Computed values

one-shot HSE06 on r2SCAN+rVV10 orbitals and geometries predicts that a slab model of the orthorhombic Pca21 HfO2 (100) surface (free-standing, 4 cation layers) (polar axis c, bare) (remark: not checked against measurements) has a surface energy (mean of both faces) of 1.49 J/m2, an energy relative to the bulk monoclinic (P21/c) phase of 657.7 meV per cation and an energy of the crystal that it was cut from relative to the bulk monoclinic (P21/c) phase of 71.9 meV per cation.
LDA on r2SCAN+rVV10 geometries predicts that a t-ZrO2 (001) slab in vacuum (P42/nmc, 6 cation layers) (indexed on a 3.6 × 3.6 × 5.2 Å cell, with 1 × (O added as a peroxide) on each face per 26 Å² cell) (remark: not checked against measurements) has a surface energy (mean of both faces, relative to the crystal and free O2 at 0 K) of 1.38 J/m2, an energy relative to the bulk monoclinic (P21/c) phase and free O2 at 0 K of 425.8 meV per cation, an energy of the crystal that it was cut from relative to the bulk monoclinic (P21/c) phase of 54.7 meV per cation, an energy change from the bare film (per O added as a peroxide, taking up O2, negative if favorable) of -0.458 eV and a magnitude of the difference between its faces' vacuum levels of 0.00 eV.
HSE06 on r2SCAN+rVV10 geometries gives an unsupported (001) nanosheet comprising 6 cationic layers of m-Hf0.5Zr0.5O2 (P21/c) (Hf and Zr in alternate planes, with 4 H2O taken up on each face per 27 Å² cell) (remark: the same calculation in r2SCAN+rVV10 missed its lab check) a surface energy (mean of both faces, relative to the crystal and free H2O at 0 K) of -0.59 J/m2 and an energy change from the bare film (per H2O taken up, negative if favorable) of -0.885 eV.